* the reaction Ru(cod)(CO)3* → Ru(cod)(CO)2* + CO* on Ru(0001) precovered with 7.5 O per nm², 1.59 nm² cell, cod: 1,5-cyclooctadiene: rev-vdW-DF2 (remark: this method missed its lab check on clean surfaces' barriers; the barrier may be far too high, as the path may not begin at the reactant's lowest pose; the clean surface's value is doubtful) energy of the transition state less that on the clean surface, both relative to the gas 1.53 eV